Relaxed structures from a DFT study of interstitial O at the Si core of the basal 30° Shockley partial in SiC (P63mc)

They can include metastable forms and reference structures, such as a clean host or a free molecule. Learned potentials proposed many of the starting structures, and made any amorphous part.

The defect in the dipole's cell (C448OSi448), relaxed in r2SCAN:
897
Lattice="19.1785 -20.1684 -0.681 18.2296 20.1684 0.7312 0 0 12.3107" pbc="T T T"
Si 11.867 0.265 0.044
C 19.051 -2.833 0.15
Si 20.817 -2.197 0.121
C 15.392 -0.33 0.081
C 17.27 -17.958 0.197
Si 20.835 -17.332 0.2
C 20.898 -5.352 0.237
Si 19.105 -4.728 0.224
C 24.447 -2.805 0.178
Si 15.489 -2.219 0.188
C 15.552 -15.436 0.286
C 20.887 -15.442 0.252
Si 19.113 -14.809 0.262
C 19.141 -12.913 0.292
C 24.501 -12.927 0.317
Si 15.584 -12.289 0.324
Si 20.925 -12.289 0.293
C 15.593 -10.405 0.323
C 20.933 -10.397 0.303
Si 17.369 -9.773 0.301
Si 22.715 -9.761 0.325
C 17.362 -7.879 0.282
C 22.708 -7.858 0.317
Si 15.582 -7.261 0.296
Si 20.919 -7.243 0.282
C 15.562 -5.376 0.268
Si 13.781 -4.756 0.308
Si 24.484 -4.702 0.281
C 13.74 -2.863 0.272
Si 10.249 -2.318 0.336
Si 26.227 -2.149 0.324
C 13.805 -12.905 0.361
C 10.257 -10.391 0.423
C 26.288 -10.405 0.39
Si 12.037 -9.775 0.373
C 12.033 -7.893 0.354
Si 10.254 -7.286 0.415
Si 26.288 -7.229 0.414
C 10.25 -5.414 0.419
C 26.287 -5.33 0.395
Si 28.074 -9.776 0.461
C 28.073 -7.868 0.493
Si 8.48 -4.785 0.495
C 8.486 -2.906 0.536
C 31.697 -5.366 0.619
Si 29.929 -4.721 0.583
Si 8.667 0.248 0.592
C 3.222 -2.844 0.671
C 30.039 -2.828 0.71
Si 4.999 -2.221 0.653
Si 31.808 -2.199 0.743
C 5.074 -0.327 0.751
Si 3.326 0.313 0.782
Si 35.424 0.32 0.847
C 31.899 -0.301 0.86
Si 30.16 0.341 0.932
C 3.425 2.203 0.877
Si 7.05 2.787 0.941
C 8.847 2.115 0.99
C 30.208 2.239 1.03
Si 33.739 2.844 0.965
C 7.09 4.685 0.999
Si 5.303 5.338 0.968
Si 7.112 7.859 1.045
Si 28.482 2.963 1.131
Si 10.697 5.296 1.124
Si 32.017 5.372 1.067
C 10.69 7.21 1.128
C 28.491 4.821 1.154
Si 26.711 5.418 1.227
C 26.709 7.296 1.223
Si 12.474 7.849 1.21
Si 28.488 7.903 1.165
C 12.469 9.747 1.224
Si 24.927 10.4 1.223
C 24.93 12.281 1.221
C 24.998 2.248 1.293
C 12.496 4.683 1.258
C 23.182 4.753 1.309
Si 16.076 5.349 1.325
Si 21.404 5.373 1.333
C 16.052 7.245 1.284
C 21.384 7.265 1.304
Si 17.828 7.875 1.302
Si 23.154 7.897 1.277
C 17.82 9.764 1.293
C 23.15 9.776 1.262
Si 14.253 10.384 1.267
Si 19.598 10.399 1.291
C 14.263 12.283 1.291
C 19.607 12.292 1.301
Si 12.485 12.911 1.262
Si 17.832 12.914 1.313
Si 23.16 12.909 1.269
C 17.859 14.803 1.347
C 23.176 14.792 1.302
Si 21.412 15.431 1.341
Si 25.076 0.348 1.404
C 14.338 2.189 1.417
C 19.702 2.217 1.414
Si 12.522 2.785 1.352
Si 17.914 2.838 1.418
Si 23.222 2.865 1.353
C 17.864 4.726 1.352
Si 16.088 15.436 1.351
C 16.14 17.332 1.415
Si 17.928 17.963 1.426
C 23.341 -0.298 1.502
Si 19.801 0.322 1.519
C 18.006 19.859 1.503
C 18.054 -0.321 1.564
Si 14.449 0.298 1.594
C 19.931 -17.959 1.726
Si 18.167 -17.329 1.745
C 16.391 -2.846 1.726
C 21.728 -2.823 1.684
Si 18.147 -2.209 1.676
Si 23.498 -2.183 1.676
C 12.66 -0.352 1.691
C 18.215 -15.44 1.796
Si 16.446 -14.806 1.825
Si 21.792 -14.815 1.801
C 21.818 -12.916 1.831
Si 18.251 -12.29 1.835
C 18.26 -10.402 1.839
Si 20.039 -9.768 1.838
C 14.695 -7.882 1.844
C 20.031 -7.871 1.822
Si 18.247 -7.253 1.813
C 18.225 -5.365 1.775
C 23.583 -5.338 1.818
Si 16.44 -4.739 1.788
Si 21.783 -4.719 1.77
Si 12.826 -2.235 1.804
C 16.471 -12.914 1.854
Si 12.924 -12.276 1.91
Si 23.605 -12.295 1.854
C 12.928 -10.399 1.903
C 23.608 -10.398 1.872
Si 14.703 -9.772 1.865
Si 25.393 -9.767 1.922
C 25.386 -7.86 1.934
Si 12.914 -7.267 1.88
Si 23.598 -7.233 1.864
C 12.894 -5.38 1.864
Si 11.114 -4.759 1.941
Si 27.201 -4.672 1.937
C 11.066 -2.832 1.949
C 27.227 -2.744 1.886
Si 9.365 -9.774 1.97
C 9.363 -7.899 1.959
Si 7.59 -7.276 2.02
C 7.599 -5.401 2.044
Si 28.972 -7.234 2.05
C 28.987 -5.329 2.078
Si 5.84 -4.75 2.106
Si 7.665 -2.259 2.118
Si 32.599 -4.728 2.183
C 5.877 -2.856 2.166
Si 2.351 -2.208 2.222
Si 29.077 -2.168 2.196
C 7.826 -0.367 2.196
C 32.671 -2.832 2.271
Si 34.454 -2.203 2.292
C 2.421 -0.313 2.299
Si 0.669 0.319 2.324
Si 6.025 0.287 2.28
Si 27.637 0.543 2.34
C 34.532 -0.307 2.38
Si 32.774 0.329 2.419
C 6.125 2.175 2.448
Si 4.344 2.82 2.433
C 29.279 -0.297 2.471
C 32.849 2.219 2.503
C 4.394 4.713 2.491
Si 9.78 2.727 2.62
Si 31.095 2.861 2.569
C 9.791 4.645 2.628
C 31.126 4.75 2.613
Si 8 5.309 2.562
C 8.008 7.22 2.589
C 27.619 2.365 2.693
Si 29.371 5.417 2.685
C 29.377 7.295 2.696
Si 9.793 7.846 2.658
C 9.79 9.75 2.689
Si 25.851 2.918 2.802
C 25.827 4.792 2.783
Si 13.394 5.327 2.8
Si 24.054 5.398 2.832
C 13.376 7.228 2.764
C 18.721 7.255 2.848
C 24.043 7.283 2.813
Si 15.155 7.864 2.812
Si 20.493 7.885 2.841
Si 25.818 7.905 2.768
C 15.147 9.756 2.812
C 20.487 9.771 2.828
C 25.816 9.778 2.753
Si 11.573 10.387 2.754
Si 16.928 10.392 2.831
Si 22.263 10.403 2.806
C 11.576 12.293 2.785
C 16.938 12.288 2.848
C 22.27 12.291 2.81
Si 15.16 12.911 2.84
Si 20.498 12.915 2.841
C 11.606 2.135 2.894
C 22.351 2.232 2.909
Si 15.236 2.824 2.945
Si 20.572 2.849 2.938
C 15.189 4.713 2.865
C 20.525 4.737 2.883
Si 18.743 5.362 2.884
C 15.191 14.802 2.877
C 20.52 14.801 2.874
Si 18.753 15.435 2.896
C 26.048 -0.253 2.962
Si 22.439 0.337 3.02
C 17.034 2.206 2.966
C 18.799 17.33 2.956
C 15.399 -0.335 3.124
C 20.692 -0.31 3.075
Si 17.143 0.311 3.077
C 19.044 -2.834 3.229
Si 20.807 -2.197 3.199
C 17.271 -17.957 3.276
Si 20.836 -17.333 3.276
C 20.888 -15.442 3.33
Si 19.113 -14.81 3.34
C 15.562 -5.377 3.342
C 20.894 -5.354 3.315
Si 19.102 -4.729 3.302
C 13.74 -2.868 3.329
C 24.446 -2.789 3.25
Si 15.488 -2.223 3.252
Si 26.238 -2.121 3.296
Si 11.79 0.254 3.292
C 15.553 -15.435 3.365
C 13.806 -12.904 3.439
C 19.14 -12.914 3.37
C 24.499 -12.924 3.395
Si 15.585 -12.289 3.4
Si 20.925 -12.29 3.371
C 15.593 -10.404 3.398
C 20.931 -10.399 3.381
Si 12.037 -9.775 3.449
Si 17.369 -9.773 3.378
Si 22.713 -9.765 3.404
C 12.034 -7.893 3.431
C 17.362 -7.88 3.358
C 22.704 -7.864 3.397
Si 15.583 -7.262 3.373
Si 20.917 -7.245 3.36
Si 13.782 -4.759 3.38
Si 24.478 -4.693 3.355
C 10.257 -10.389 3.501
C 26.289 -10.408 3.47
Si 28.072 -9.772 3.538
Si 10.254 -7.287 3.483
Si 26.284 -7.221 3.481
C 10.248 -5.416 3.49
C 26.28 -5.312 3.451
C 28.068 -7.861 3.568
Si 8.477 -4.791 3.584
C 8.474 -2.917 3.646
Si 10.228 -2.317 3.596
C 31.681 -5.354 3.694
Si 29.903 -4.703 3.653
C 3.223 -2.844 3.743
C 29.953 -2.808 3.738
Si 5.001 -2.221 3.723
Si 31.764 -2.189 3.803
C 5.083 -0.326 3.795
Si 3.33 0.312 3.839
Si 8.593 0.262 3.842
C 31.866 -0.294 3.947
Si 35.428 0.321 3.928
Si 30.106 0.351 4.017
C 3.428 2.202 3.952
Si 7.036 2.803 4.026
Si 33.741 2.845 4.045
Si 5.299 5.343 4.046
C 8.812 2.138 4.087
C 30.204 2.24 4.11
C 7.082 4.695 4.079
Si 32.018 5.374 4.146
Si 7.111 7.858 4.123
C 10.217 -0.507 4.159
Si 28.474 2.931 4.216
C 28.486 4.806 4.234
Si 10.699 5.296 4.199
C 10.691 7.21 4.205
Si 28.488 7.908 4.243
C 12.502 4.687 4.33
Si 26.713 5.421 4.303
C 26.71 7.299 4.299
Si 12.474 7.85 4.288
C 12.467 9.751 4.302
C 23.15 9.778 4.339
Si 14.251 10.387 4.345
Si 24.927 10.401 4.3
C 24.931 12.282 4.297
Si 12.477 12.92 4.338
Si 23.16 12.909 4.344
C 24.991 2.27 4.362
Si 12.536 2.795 4.423
Si 23.217 2.872 4.425
C 17.861 4.726 4.43
C 23.179 4.759 4.385
Si 16.074 5.348 4.403
Si 21.401 5.377 4.41
C 16.051 7.244 4.362
C 21.383 7.268 4.381
Si 17.827 7.876 4.38
Si 23.153 7.899 4.354
C 17.819 9.765 4.372
Si 19.598 10.399 4.369
C 14.258 12.288 4.368
C 19.607 12.292 4.379
Si 17.832 12.914 4.392
C 17.859 14.803 4.426
C 23.176 14.793 4.375
Si 16.09 15.436 4.431
Si 21.413 15.432 4.416
Si 25.102 0.38 4.457
C 14.355 2.191 4.49
C 19.696 2.217 4.491
Si 17.91 2.836 4.495
C 16.147 17.331 4.5
Si 17.931 17.963 4.509
C 18.032 -0.32 4.642
C 23.35 -0.283 4.559
Si 19.784 0.322 4.595
C 18.008 19.859 4.584
Si 23.489 -2.169 4.737
C 12.845 -0.367 4.747
Si 14.534 0.297 4.657
C 19.935 -17.96 4.804
Si 18.168 -17.33 4.823
Si 21.78 -4.716 4.845
C 16.377 -2.843 4.804
C 21.721 -2.818 4.755
Si 18.135 -2.209 4.753
C 18.216 -15.44 4.875
Si 16.446 -14.806 4.904
Si 21.789 -14.811 4.879
C 16.47 -12.913 4.932
C 21.817 -12.914 4.909
Si 18.251 -12.29 4.913
Si 23.605 -12.294 4.932
C 18.259 -10.402 4.917
Si 14.708 -9.778 4.943
Si 20.038 -9.768 4.917
C 14.706 -7.894 4.922
C 20.029 -7.872 4.901
Si 18.245 -7.253 4.892
Si 23.596 -7.232 4.939
C 12.928 -5.419 4.941
C 18.22 -5.364 4.853
C 23.577 -5.336 4.89
Si 16.434 -4.738 4.866
C 27.199 -2.732 4.869
Si 12.872 -2.262 4.878
Si 12.924 -12.275 4.988
C 12.929 -10.397 4.981
C 23.609 -10.397 4.951
Si 9.367 -9.77 5.049
Si 25.393 -9.763 4.998
C 9.366 -7.891 5.038
C 25.385 -7.853 5.007
Si 12.931 -7.287 4.958
Si 11.154 -4.838 5.016
Si 27.187 -4.659 4.989
C 11.167 -3.009 5.018
Si 7.589 -7.278 5.099
Si 28.966 -7.225 5.126
C 7.591 -5.405 5.125
C 28.973 -5.32 5.15
Si 5.83 -4.756 5.185
C 5.845 -2.869 5.245
Si 7.603 -2.251 5.2
Si 32.588 -4.724 5.256
C 32.642 -2.829 5.333
Si 2.359 -2.208 5.301
Si 29.023 -2.149 5.252
C 7.614 -0.358 5.297
Si 34.439 -2.202 5.362
C 2.441 -0.313 5.376
Si 0.678 0.318 5.402
Si 5.929 0.303 5.371
C 29.162 -0.263 5.523
C 34.529 -0.306 5.453
Si 32.773 0.329 5.486
C 6.101 2.189 5.528
Si 4.333 2.832 5.514
C 32.847 2.22 5.58
Si 31.094 2.862 5.643
C 4.388 4.721 5.569
Si 8.002 5.31 5.64
Si 9.799 2.74 5.688
C 9.796 4.652 5.705
C 31.125 4.751 5.689
C 8.008 7.222 5.668
Si 9.793 7.848 5.736
C 27.585 2.384 5.761
Si 29.371 5.422 5.755
C 13.374 7.228 5.843
C 29.377 7.298 5.771
Si 25.818 7.907 5.845
C 9.788 9.754 5.766
C 25.817 9.781 5.831
Si 11.571 10.391 5.831
C 10.244 -0.516 5.898
Si 25.831 2.949 5.868
C 15.188 4.712 5.946
C 25.82 4.812 5.858
Si 13.392 5.325 5.881
Si 24.048 5.409 5.908
C 18.72 7.257 5.925
C 24.041 7.29 5.89
Si 15.154 7.864 5.89
Si 20.492 7.887 5.919
C 15.145 9.757 5.889
C 20.487 9.772 5.905
Si 16.927 10.394 5.909
Si 22.264 10.404 5.884
C 11.571 12.299 5.861
C 16.935 12.29 5.925
C 22.271 12.293 5.888
Si 15.156 12.914 5.917
Si 20.499 12.916 5.918
C 25.933 -0.267 5.997
C 11.637 2.153 5.954
C 17.032 2.207 6.049
C 22.346 2.239 5.983
Si 15.233 2.823 6.026
Si 20.569 2.852 6.013
C 20.523 4.74 5.96
Si 18.742 5.363 5.96
C 15.183 14.806 5.953
C 20.522 14.802 5.952
Si 18.755 15.436 5.974
C 18.805 17.331 6.036
C 20.687 -0.309 6.142
Si 22.429 0.345 6.078
Si 27.583 0.563 6.114
C 15.391 -0.33 6.236
Si 11.867 0.264 6.199
Si 17.14 0.312 6.177
C 19.039 -2.834 6.303
C 24.412 -2.793 6.31
Si 15.488 -2.219 6.343
Si 20.798 -2.196 6.268
Si 26.19 -2.129 6.274
C 17.269 -17.957 6.354
Si 20.835 -17.332 6.356
C 15.551 -15.436 6.443
C 20.887 -15.441 6.408
Si 19.113 -14.809 6.418
C 19.141 -12.913 6.447
Si 20.925 -12.289 6.449
C 17.362 -7.879 6.438
Si 20.918 -7.243 6.438
C 15.562 -5.376 6.423
C 20.895 -5.352 6.392
Si 19.101 -4.729 6.379
Si 24.467 -4.693 6.426
C 13.74 -2.863 6.428
C 13.805 -12.905 6.517
C 24.502 -12.925 6.473
Si 15.584 -12.289 6.48
C 15.592 -10.404 6.479
C 20.932 -10.397 6.459
C 26.288 -10.401 6.548
Si 12.037 -9.775 6.528
Si 17.369 -9.772 6.457
Si 22.714 -9.761 6.482
C 12.034 -7.893 6.509
C 22.706 -7.859 6.476
Si 15.582 -7.261 6.452
C 26.272 -5.304 6.517
Si 13.781 -4.756 6.464
Si 10.249 -2.318 6.491
C 10.258 -10.391 6.578
Si 28.072 -9.767 6.615
C 28.066 -7.854 6.645
Si 10.254 -7.286 6.57
Si 26.283 -7.211 6.554
C 10.25 -5.414 6.575
Si 8.48 -4.785 6.65
Si 29.894 -4.691 6.722
C 8.487 -2.906 6.691
Si 8.667 0.248 6.748
C 31.673 -5.349 6.769
C 3.223 -2.844 6.827
C 29.929 -2.796 6.801
Si 5 -2.221 6.809
Si 31.746 -2.192 6.872
C 5.074 -0.327 6.907
Si 3.326 0.313 6.938
C 31.874 -0.297 7.008
Si 35.422 0.32 7.004
C 3.425 2.203 7.033
Si 30.131 0.341 7.079
C 8.847 2.115 7.146
Si 7.05 2.788 7.096
Si 33.738 2.844 7.123
Si 5.303 5.339 7.123
C 30.196 2.241 7.181
C 7.09 4.685 7.155
Si 32.016 5.372 7.224
Si 7.112 7.862 7.201
Si 28.475 2.975 7.284
C 28.488 4.83 7.308
Si 10.697 5.296 7.28
C 10.69 7.211 7.284
Si 28.488 7.905 7.322
C 24.976 2.298 7.424
C 12.496 4.683 7.414
Si 26.708 5.424 7.382
C 16.052 7.246 7.439
C 26.707 7.301 7.379
Si 12.473 7.853 7.365
Si 23.152 7.9 7.433
C 12.465 9.754 7.378
C 17.819 9.765 7.449
C 23.15 9.779 7.417
Si 14.25 10.39 7.422
Si 19.598 10.4 7.447
Si 24.927 10.4 7.379
C 14.254 12.291 7.446
C 24.93 12.281 7.376
Si 12.473 12.924 7.415
Si 23.16 12.909 7.424
Si 25.016 0.42 7.5
Si 12.523 2.785 7.507
Si 23.206 2.886 7.5
C 17.863 4.727 7.508
C 23.172 4.768 7.463
Si 16.075 5.35 7.48
Si 21.397 5.381 7.488
C 21.381 7.27 7.459
Si 17.828 7.877 7.458
C 19.606 12.293 7.456
Si 17.83 12.915 7.468
C 17.856 14.805 7.502
C 23.176 14.792 7.457
Si 16.085 15.438 7.506
Si 21.413 15.431 7.496
C 23.307 -0.281 7.634
C 14.339 2.189 7.573
C 19.702 2.219 7.57
Si 17.914 2.838 7.574
C 16.136 17.333 7.572
Si 17.926 17.964 7.583
C 18.053 -0.321 7.72
Si 19.798 0.324 7.674
C 18.004 19.859 7.659
C 21.704 -2.819 7.828
C 27.161 -2.713 7.833
Si 18.145 -2.209 7.833
Si 23.454 -2.166 7.794
C 12.661 -0.352 7.847
Si 14.45 0.298 7.75
C 19.931 -17.959 7.881
Si 18.166 -17.329 7.9
C 18.225 -5.364 7.932
Si 16.44 -4.739 7.944
Si 21.778 -4.715 7.924
C 16.391 -2.846 7.883
C 18.215 -15.439 7.952
Si 16.445 -14.806 7.981
Si 21.793 -14.814 7.956
C 16.471 -12.913 8.01
C 21.82 -12.914 7.986
Si 18.252 -12.29 7.991
Si 23.607 -12.291 8.009
C 18.26 -10.401 7.995
C 23.612 -10.392 8.028
Si 14.702 -9.772 8.02
Si 20.039 -9.767 7.994
C 14.695 -7.881 8
C 20.031 -7.87 7.98
Si 12.913 -7.267 8.036
Si 18.247 -7.252 7.97
Si 23.598 -7.224 8.019
C 12.894 -5.38 8.02
C 23.583 -5.327 7.974
Si 27.178 -4.631 8.049
Si 12.827 -2.235 7.96
Si 12.923 -12.277 8.066
C 12.928 -10.399 8.059
Si 9.365 -9.775 8.126
Si 25.396 -9.754 8.078
C 9.363 -7.899 8.114
C 25.391 -7.836 8.089
Si 11.114 -4.759 8.097
C 11.066 -2.832 8.105
Si 7.59 -7.276 8.175
Si 28.963 -7.216 8.202
C 7.599 -5.401 8.2
C 28.967 -5.305 8.225
Si 5.84 -4.75 8.262
Si 32.583 -4.724 8.332
C 5.878 -2.856 8.321
Si 7.666 -2.259 8.273
Si 29.005 -2.15 8.345
C 32.631 -2.828 8.406
Si 2.35 -2.208 8.377
Si 34.432 -2.202 8.438
C 7.826 -0.367 8.351
Si 6.026 0.288 8.435
C 2.421 -0.313 8.454
C 34.52 -0.307 8.531
Si 0.668 0.319 8.479
Si 27.609 0.564 8.462
C 29.244 -0.287 8.623
Si 32.759 0.326 8.569
C 6.125 2.175 8.603
Si 4.344 2.821 8.589
C 4.394 4.714 8.646
C 32.842 2.217 8.657
Si 31.087 2.856 8.723
Si 8 5.31 8.718
C 8.008 7.222 8.745
C 27.608 2.376 8.842
Si 9.78 2.727 8.776
C 9.79 4.645 8.783
C 31.122 4.747 8.768
Si 29.368 5.417 8.842
Si 9.793 7.85 8.813
C 9.788 9.756 8.843
C 25.822 4.796 8.938
C 13.376 7.229 8.918
C 29.376 7.294 8.853
Si 25.817 7.905 8.925
C 25.816 9.778 8.909
Si 11.57 10.393 8.908
C 11.569 12.303 8.939
C 25.953 -0.148 8.998
C 11.605 2.135 9.05
Si 25.84 2.922 8.954
C 15.19 4.713 9.02
C 20.524 4.739 9.039
Si 13.394 5.328 8.954
Si 18.743 5.362 9.04
Si 24.05 5.402 8.987
C 18.72 7.256 9.003
C 24.042 7.286 8.968
Si 15.155 7.865 8.967
Si 20.492 7.887 8.997
C 15.146 9.758 8.965
C 20.487 9.772 8.984
Si 16.927 10.394 8.986
Si 22.263 10.404 8.962
C 16.935 12.291 9.002
C 22.269 12.291 8.966
Si 15.156 12.914 8.994
Si 20.498 12.915 8.996
C 15.181 14.807 9.029
C 20.52 14.802 9.029
Si 26.071 -1.979 9.105
C 17.035 2.206 9.123
C 22.354 2.238 9.065
Si 15.237 2.824 9.101
Si 20.573 2.851 9.094
Si 18.753 15.436 9.05
C 18.799 17.33 9.11
C 20.693 -0.307 9.232
Si 17.146 0.311 9.235
Si 22.437 0.344 9.174
C 15.401 -0.334 9.281
C 17.269 -17.957 9.43
Si 20.836 -17.332 9.431
C 19.047 -2.832 9.388
C 24.406 -2.766 9.365
Si 15.489 -2.222 9.409
Si 20.81 -2.194 9.358
Si 11.79 0.254 9.448
C 15.552 -15.436 9.519
C 20.888 -15.441 9.485
Si 19.113 -14.809 9.495
C 19.141 -12.913 9.525
Si 20.926 -12.288 9.526
C 20.933 -10.396 9.537
Si 17.369 -9.772 9.534
C 17.362 -7.879 9.514
Si 15.583 -7.262 9.529
Si 20.919 -7.242 9.517
C 15.563 -5.376 9.498
C 20.897 -5.35 9.473
Si 13.782 -4.758 9.536
Si 19.104 -4.727 9.459
Si 24.485 -4.671 9.506
C 13.741 -2.867 9.485
C 13.806 -12.906 9.594
C 24.5 -12.922 9.55
Si 15.585 -12.289 9.555
C 15.593 -10.405 9.554
C 26.29 -10.401 9.624
Si 12.037 -9.776 9.604
Si 22.715 -9.76 9.56
C 12.034 -7.893 9.586
C 22.707 -7.858 9.553
Si 10.253 -7.287 9.638
Si 26.293 -7.194 9.639
C 10.248 -5.417 9.645
C 26.3 -5.253 9.615
C 10.257 -10.39 9.657
Si 28.072 -9.767 9.692
C 28.071 -7.852 9.724
Si 8.477 -4.791 9.739
C 31.678 -5.355 9.848
Si 29.897 -4.706 9.808
C 8.474 -2.917 9.802
Si 10.228 -2.317 9.752
C 3.223 -2.844 9.898
C 29.923 -2.81 9.899
Si 5.001 -2.221 9.878
Si 31.746 -2.193 9.952
C 5.083 -0.326 9.95
Si 3.33 0.312 9.994
Si 8.593 0.262 9.997
C 31.856 -0.298 10.099
Si 35.424 0.32 10.079
C 3.428 2.203 10.108
Si 30.092 0.34 10.174
C 8.812 2.139 10.242
Si 7.036 2.803 10.181
Si 33.738 2.844 10.198
C 7.082 4.696 10.234
Si 5.3 5.344 10.202
O 27.177 -1.99 10.286
C 10.217 -0.507 10.314
C 30.198 2.232 10.265
Si 32.017 5.372 10.3
Si 7.112 7.861 10.278
Si 28.468 2.921 10.372
C 28.483 4.798 10.391
Si 10.699 5.296 10.354
C 10.691 7.211 10.359
Si 12.474 7.85 10.441
Si 28.487 7.905 10.4
C 24.998 2.26 10.525
C 12.502 4.687 10.485
C 23.181 4.755 10.542
Si 26.71 5.414 10.461
C 16.052 7.244 10.517
C 21.384 7.266 10.537
C 26.709 7.294 10.456
Si 17.827 7.876 10.536
Si 23.154 7.898 10.511
C 12.468 9.75 10.453
C 17.819 9.765 10.526
C 23.15 9.777 10.495
Si 14.251 10.387 10.499
Si 19.598 10.399 10.525
Si 24.927 10.4 10.456
C 14.258 12.288 10.522
C 19.606 12.292 10.534
C 24.93 12.282 10.453
Si 12.478 12.919 10.494
Si 17.831 12.914 10.546
Si 23.16 12.909 10.5
C 23.176 14.792 10.53
Si 25.11 0.363 10.612
C 14.355 2.191 10.645
C 19.701 2.217 10.649
Si 12.536 2.795 10.579
Si 23.224 2.867 10.585
C 17.862 4.725 10.586
Si 16.074 5.348 10.558
Si 21.403 5.374 10.566
C 17.857 14.804 10.58
Si 16.086 15.436 10.583
Si 21.413 15.432 10.571
C 16.138 17.332 10.646
C 23.358 -0.282 10.719
Si 17.912 2.836 10.652
Si 17.926 17.963 10.659
C 18.005 19.859 10.737
C 18.038 -0.319 10.801
Si 14.534 0.297 10.812
Si 19.793 0.322 10.756
C 21.74 -2.815 10.914
Si 18.14 -2.208 10.912
Si 23.514 -2.161 10.902
C 12.845 -0.367 10.903
C 19.934 -17.96 10.958
Si 18.167 -17.33 10.977
C 18.216 -15.44 11.029
Si 21.789 -14.81 11.034
Si 18.246 -7.252 11.047
C 18.222 -5.363 11.009
C 23.59 -5.323 11.045
Si 16.435 -4.738 11.022
Si 21.787 -4.711 11.003
C 16.381 -2.842 10.961
Si 12.872 -2.261 11.033
Si 16.445 -14.807 11.058
C 16.47 -12.913 11.087
C 21.818 -12.912 11.064
Si 12.924 -12.276 11.143
Si 18.251 -12.29 11.068
Si 23.606 -12.292 11.088
C 12.929 -10.398 11.136
C 18.26 -10.401 11.072
C 23.612 -10.394 11.105
Si 14.707 -9.778 11.098
Si 20.038 -9.767 11.072
C 14.705 -7.894 11.077
C 20.03 -7.87 11.056
Si 12.93 -7.287 11.113
Si 23.602 -7.224 11.093
C 12.928 -5.419 11.097
Si 9.366 -9.771 11.204
Si 25.396 -9.757 11.152
C 9.366 -7.891 11.193
C 25.393 -7.842 11.162
Si 11.154 -4.838 11.171
Si 27.237 -4.719 11.208
C 11.167 -3.009 11.174
Si 7.589 -7.278 11.254
Si 28.986 -7.248 11.287
C 7.591 -5.405 11.28
C 29.012 -5.363 11.319
Si 5.83 -4.756 11.34
Si 32.592 -4.729 11.41
C 5.844 -2.869 11.401
C 27.399 -2.835 11.405
Si 7.602 -2.251 11.355
C 32.646 -2.832 11.482
Si 2.357 -2.208 11.454
Si 29.16 -2.179 11.533
Si 34.441 -2.204 11.512
C 7.614 -0.357 11.452
C 2.439 -0.313 11.53
Si 5.929 0.303 11.526
C 34.53 -0.308 11.605
Si 0.676 0.318 11.555
Si 32.775 0.326 11.637
C 29.198 -0.282 11.711
C 6.101 2.189 11.683
C 32.847 2.217 11.733
Si 4.333 2.832 11.669
C 4.388 4.721 11.724
Si 9.799 2.74 11.843
Si 31.094 2.858 11.795
C 31.125 4.748 11.844
Si 8.002 5.31 11.795
C 8.008 7.222 11.822
C 27.595 2.354 11.922
C 9.796 4.652 11.859
Si 29.37 5.417 11.91
C 29.377 7.294 11.926
Si 9.794 7.847 11.89
C 9.79 9.753 11.92
Si 25.841 2.921 12.035
C 25.824 4.793 12.019
Si 13.392 5.324 12.036
C 13.374 7.227 11.997
C 24.043 7.283 12.046
Si 15.154 7.863 12.045
Si 25.818 7.904 12.001
C 15.146 9.756 12.043
C 25.817 9.779 11.986
Si 11.577 10.383 11.986
Si 22.263 10.403 12.039
C 11.585 12.283 12.019
C 22.271 12.292 12.043
C 10.243 -0.516 12.053
C 11.636 2.154 12.109
C 22.357 2.231 12.144
C 15.188 4.712 12.101
C 20.527 4.737 12.116
Si 18.745 5.361 12.116
Si 24.052 5.399 12.066
C 18.721 7.255 12.08
Si 20.494 7.885 12.075
C 20.487 9.771 12.061
Si 16.928 10.392 12.064
C 16.936 12.289 12.08
Si 15.159 12.911 12.072
Si 20.498 12.915 12.073
C 15.187 14.803 12.107
C 20.521 14.802 12.107
Si 18.754 15.436 12.128
C 25.961 -0.309 12.169
Si 22.454 0.338 12.248
C 17.032 2.206 12.204
Si 15.233 2.823 12.181
Si 20.576 2.848 12.172
C 18.802 17.331 12.187
C 20.704 -0.309 12.305
Si 17.141 0.312 12.332
Si 27.603 0.527 12.289
